Simulation summary

LuNiAl2 (Cmcm) by DFT-PBEsol => volume 16.5 Å^3/atom
CoVSe3 (P2_1/m) by DFT-PBEsol => volume 16.7 Å^3/atom
CoIrPt2Cu2 (Cm), superlattice with 2/2 periodicity by MACE-MPA-0 (machine-learned potential) => compression modulus 210 GPa
TiNbPt2Si2 (Pmc2_1), superlattice with 1/1 periodicity by revTPSS (remark: doubtful: the average over energy may be far from the value at the Fermi level itself, and can even change the other way) => electronic density of states near the Fermi level (within about 0.4 eV) 0.535 states/eV per atom
Sc2AgCu (Cmcm) by AM05 (remark: doubtful: it includes the strain energy of another functional's geometry) => formation energy from the elements -0.24 eV atom⁻¹
FeRuAlP (Pmm2), superlattice with 1/1 periodicity by PBEsol+DMFT => largest paramagnetic-state d-shell local moment at long times 0.745 μB, largest instantaneous d-electron local moment 1.828 μB, quasiparticle mass enhancement factor m*/mb 1.638
CuCNSe (R3m) by DFT-PBEsol => electron band mass 0.47 mₑ
MgHf2C (R-3m) by OFR2 => volume 17.7 Å^3/atom
ordered Mg0.5Cd0.5S0.25Se0.75 (Cm) by DFT-r2SCAN => electron band mass 0.17 mₑ
NbWS4 (R-3m), 2 + 2 superlattice by r2SCAN+D3(BJ) => calculated band gap 0.00 eV
VGeO2 (R-3m) by DFT-r2SCAN => electronic density of states near the Fermi level (within about 0.4 eV) 0.491 states/eV per atom, spin polarization around the Fermi energy 80.23 %, highest spin moment of any atom 1.737 μB
Ta2GaC (R3m) by PET-MAD-S 1.6 (machine-learned potential) => arithmetic mean of the Voigt and Reuss shear moduli 98.57 GPa, E_Hill 247.9 GPa, elastic stiffness c11 280.7 GPa, elastic stiffness c12 99.18 GPa, elastic stiffness c13 117.9 GPa, elastic stiffness c33 306.8 GPa
Sn3Pb3Se2Te4 (Pm) by DFT-HSE06 => mass per unit volume 7.099 g cm⁻³, mean NN distance 2.982 Å, length of lattice vector a 7.747 Å, lattice constant b 4.459 Å, c 11.14 Å, β angle of the conventional unit cell 90.15 degrees
LaGdTa2O8 (P-1), superlattice with 2/2 periodicity by DFT-r2SCAN => highest spin moment of any atom 6.752 μB
Pd3S (Cmcm) by DFT-PBEsol => volume 15.2 Å^3/atom
ordered Mo0.25W0.75 (Immm) by DFT-r2SCAN => volume 15.8 Å^3/atom
ZnGa2Se2S2 (P-42m), 2 + 2 superlattice by DFT-PBEsol => formation energy from the elements -0.67 eV atom⁻¹
Sr2LiAgIn4Sn2 (Aem2), 2 + 2 superlattice by DFT-HSE06 => calculated band gap 0.00 eV
ordered Sc0.5In0.5N (Cmmm), superlattice with 1/1 periodicity by GAM => photon energy at which the absorption coefficient reaches 10 μm⁻¹ 3.006 eV, reflectance at 589 nm 23.50 %, refractive index at a wavelength of 589 nm 2.882, optical extinction coefficient at a wavelength of 589 nm 0.021, refractive index at a wavelength of 193 nm 1.536, optical extinction coefficient at a wavelength of 193 nm 2.101
SrCoPdGa (Pmm2), superlattice with 1/1 periodicity by MACE-MPA-0 (machine-learned potential) => elastic Debye temperature θD 214.3 K
YRuPd (Imma) by PBEsol+SOC => electronic density of states near the Fermi level (within about 0.4 eV) 0.714 states/eV per atom
GeSSe (C2/m) by r2SCAN+D3(BJ) => average nearest-neighbor distance around Ge (CN = 4) 2.298 Å
Ni3Sn (P63/mmc) by PBEsol+DMFT => largest paramagnetic-state d-shell local moment at long times 0.088 μB, largest instantaneous d-electron local moment 0.985 μB, quasiparticle mass enhancement factor m*/mb 1.514
Sc3Pt2 (P-3m1) by DFT-HSE06 => electronic density of states near the Fermi level (within about 0.4 eV) 0.442 states/eV per atom
LaCoSiP (P4/nmm) by DFT-PBEsol => length of lattice vector a 4.056 Å, c 8.853 Å, mass per unit volume 5.858 g cm⁻³, mean NN distance 2.424 Å, average nearest-neighbor distance around Si (CN = 5) 2.264 Å
W4RuRhAg2 (Pmma), superlattice with 2/2 periodicity by v2-sregTM => electronic density of states near the Fermi level (within about 0.4 eV) 0.743 states/eV per atom
SnZnS2, sheet, two layers, parallel, S over a hollow by DFT (LDA) (remark: doubtful) => work function φ 3.65 eV
BaSrMgZnN (Pmm2), 2 + 2 superlattice by DFT-r2SCAN => average nearest-neighbor distance around Sr (CN = 2) 2.727 Å
MnVFeSi (I-4m2), superlattice with 3/3 periodicity by rMS-RPBEl (remark: doubtful: it includes the strain energy of another functional's geometry) => formation energy from the elements -0.27 eV atom⁻¹
Y4GePTe2 (Cmmm) by optB88-vdW => electronic density of states near the Fermi level (within about 0.4 eV) 0.281 states/eV per atom
Sc3Ru2Co (Cmmm) by PBEsol+DMFT => largest paramagnetic-state d-shell local moment at long times 0.175 μB, largest instantaneous d-electron local moment 1.411 μB, quasiparticle mass enhancement factor m*/mb 1.163
wolframite-type MgMoO4 by SevenNet-0 (machine-learned potential) => compression modulus 120 GPa